Simulation summary

Hg8Cd3IrTe8S4 (space group Cm) was studied in r2SCAN+rVV10, where its mass per unit volume equals 7.55 g cm⁻³, its E_compound − E_competing phases equals 146 meV/atom, its cohesion energy equals 2.28 eV/atom and its electronic density of states at the Fermi level N(EF) equals 0.04 per eV per atom.
Within HSE06, ClDyO3Ti (space group C2/m, no. 12) (remark: 4f levels left out) is found to have a calculated energy band gap of 4.97 eV.
Ni12Pt2Si7 (space group P-6, no. 174) was studied in r2SCAN, where its incompressibility equals 215 GPa.
Within the study of adsorption in the RPA (on RPBE's orbitals and structures), the CeMgRu (3 1 0) surface (space group C2/m, no. 12) is found to have a RPA energy of atop CO relative to its most stable non-atop site of 0.25 eV.
Within r2SCAN+U, the GdMoO6Sr2 (0 1 0) surface (space group P21/c, no. 14) (remark: with the H2O and NH3 split) is found to have an E_ads(H2O) − E_ads(NH3) on a metal or metalloid ion of -1.08 eV.
Within r2SCAN, Hf2Se3 (space group Cc) is found to have an incompressibility of 75 GPa.
Al16Os7Sc6 (space group Fm-3m, no. 225) was studied in r2SCAN, where its magnetization M equals 0.00 μ_B/atom.
the Al2Au2La (1 1 2) surface (space group P4/nmm, no. 129) was studied in RPBE, where its DFT (RPBE) adsorption energy for O* equals -2.102 eV.
InZr2Te4 (space group P-3m1) was studied in r2SCAN+rVV10, where its mass per unit volume equals 6.34 g cm⁻³, its cohesion energy equals 4.39 eV/atom and its electronic density of states at the Fermi level N(EF) equals 0.46 per eV per atom.
Within r2SCAN, F6IrMg (space group R-3, no. 148) is found to have a volume of 12.5 Å^3/atom.
Pt2Sb3Te (space group P-3m1) was studied in r2SCAN+rVV10, where its mass per unit volume equals 10.21 g cm⁻³, its E_compound − E_competing phases equals 135 meV/atom, its cohesion energy equals 4.22 eV/atom and its electronic density of states at the Fermi level N(EF) equals 0.46 per eV per atom.
O4Sc2Sr (space group Cmcm, no. 63) was studied in r2SCAN, where its volume equals 12.6 Å^3/atom.
Within r2SCAN, Mn31MoN32 (space group I4/mmm, no. 139) is found to have an enthalpy of formation of -0.57 eV/atom.
GaN4PZn2 (space group I-4, no. 82) was studied in r2SCAN+rVV10, where its enthalpy of formation equals -0.65 eV/atom.
olivine AsLiNiO4 was studied in r2SCAN, where its calculated smallest direct gap equals 3.01 eV.
the AlNbZn2 (1 1 1) surface (space group P4/mmm, no. 123) was studied in RPBE, where its DFT (RPBE) adsorption energy for O* equals -1.32 eV.